Al3RuSc2 in P63/mmc, no. 194, (10-10) slab, 4.6 Å film by HSE06 hybrid DFT (remark: doubtful: it includes the strain energy of another functional's geometry) => surface energy 1.5 J m-2
AgAlIn4Te8 in P-42m, no. 111, Bi_Te (next to 1 Ag and 2 In), 1 in 16 by DFT-LDA (remark: doubtful: it includes the strain energy of another functional's geometry) => substitution energy E_sub 0.9 eV
Pb3S2Te3Zn2 in Cm, no. 8 by DFT (PBEsol) (remark: doubtful) => average electron effective mass 0.24 m₀
AsAuTe in Pnma, no. 62, (110) slab, 8.5 Å film by DFT (PBEsol) => near-Fermi-level density of states (DOS, window half-width ≈ 0.2 eV) 0.453 states/eV per atom
MoV3 in Cmcm, no. 63, (001) slab, 8.6 Å film by HSE06 hybrid DFT => calculated band-gap energy 0.0 eV
Hf3N4Sc2 in P-3m1, no. 164 by BEEF-vdW (remark: doubtful: it includes the strain energy of another functional's geometry) => heat of formation -1.7 eV atom⁻¹
Al3Ga3In2N8 in Cm, no. 8, neutral Va_N (site 1 of 8), 32-atom cell, from the pure elements by r2SCAN+D4 => formation energy E_f 4.3 eV
FeNi6Pt2 in C2/m, no. 12, (100) slab, 7.7 Å film by DFT (PBEsol) => workfunction 4.8 eV